When cyclo[C(O)CHCH2CHCHCHCHCH]* + * → cyclo[C(O)CCH2CHCHCHCHCH]* + H* over Rh(100) is calculated with rev-vdW-DF2 (remark: this method missed its lab check), the activation barrier relative to the adsorbed reactant is 0.99 eV. When the reaction CHC(O)CC(O)O* → CC(O)CC(O)O* + H* on Ir(100) is calculated with optB88-vdW//rev-vdW-DF2 (remark: the same calculation in rev-vdW-DF2 missed its lab check), the activation barrier relative to the adsorbed reactant is 1.04 eV. We ran optB88-vdW//rev-vdW-DF2 on CH3CH(CH3)OH* → CH3CH(CH3)O* + H* on Ru(0001) precovered with 4.9 C2H5/nm² (periodic surface cell of 1.02 square nanometres) (remark: the same calculation in rev-vdW-DF2 missed its lab check on clean surfaces' barriers; the layer has a lower arrangement that the search missed; the search may have missed a lower arrangement of the layer) and found that its activation barrier relative to the adsorbed reactant is 0.67 eV and its E_TS(covered) − E_TS(clean), both relative to the gas phase is 0.18 eV.